DFT results

compound  system  theory  remark  result
α-cristobalite SiO2(101) slab terminated by 4.9 single Si–OH groups per nm² of surface  etch step (*O)3Si(NH2) + H2O(g) → (*O)2Si(NH2)(OH) + *OH (H2O breaking the Si-O back bond), cell area 1.63 nm²  r2SCAN+rVV10  this method missed its lab check on barriers  E_act (adsorbed reactants → TS) 1.60 eV; TS energy relative to isolated reactants 1.00 eV; reverse activation barrier 0.52 eV
amorphous InGaZnO4  O atom (bonded to 1 In, 1 Ga and 2 Zn; 3.60 Å from the defect) at an O vacancy (charge +2; the missing O was bonded to 1 Ga and 3 Zn; nearest metals Zn at 2.1 Å, Zn at 2.1 Å, Ga at 2.1 Å, Zn at 2.3 Å and Ga at 3.1 Å)  HSE06 on r2SCAN geometries  such values missed their lab check; a learned potential made the glass  ¹⁷O QCC (C_Q) 3.08 MHz
hcp Ru (11-23)[1-100] symmetrical tilt grain boundary containing P  dopant on Ru site, 1.21 dopant atoms/nm²  PBEsol + Landauer transport  the same calculation in r2SCAN missed its lab check on pure metals' clean boundaries; may not be converged  ΔγGB (specific resistance change from the clean GB) 0.031 fΩ m²; ASR (area-specific resistance) 0.678 fΩ m²; mean probability of electron backscattering at the interface 54.0 %; ballistic Landauer conductance per unit area 0.7957 ×10¹⁵ S/m²
baddeleyite-type HfO2  vacancy–In complex (V_O–In_Hf), at the O site with 3 Hf neighbors (average distance 2.08 Å), spin moment 0 μB in the -1 charge state and 1 μB in the -2 charge state  HISS  the host also self-traps holes; such values missed their lab check  vertical luminescence energy for valence-band hole capture, initial defect charge -2 5.27 eV
Cl-terminated Si(100)-(2×1), one Cl per surface dimer atom  reaction Ge2H6 → GeH2(GeH3)* + H* (opening one of the surface's Si-Si bonds), surface cell area 1.18 nm²  r2SCAN+rVV10  this method missed its lab check on barriers; a lower path may exist  surface reaction barrier starting from the adsorbed state 2.14 eV; ETS relative to the separated reactants 1.89 eV